compound, space group, case, method, remark, result
cobalt disilicide, #225, antimony-on-silicon substitution, LAK + defect scattering theory, not checked against measurements, specific residual resistivity (dilute limit) 0.991 μΩ cm per at.%
gold, #225, interstitial nitrogen atom, LAK + defect scattering theory, -, specific residual resistivity (dilute limit) 9.52 μΩ cm per at.%
dinickel silicide, #62, aluminum-on-silicon substitution, r2SCAN + defect scattering theory, not checked against measurements, "direction-averaged residual resistivity per atomic percent in the dilute limit 2.80 μΩ cm per at.%; specific residual resistivity along the a axis (dilute limit) 2.83 μΩ cm per at.%; dρ_0,b/dc (c → 0) 2.46 μΩ cm per at.%; residual resistivity increase per at.% of defects along [001], dilute limit 3.09 μΩ cm per at.%"
palladium monosilicide, #62, vacant silicon site, LAK + defect scattering theory, not checked against measurements, direction-averaged residual resistivity per atomic percent in the dilute limit 17.9 μΩ cm per at.%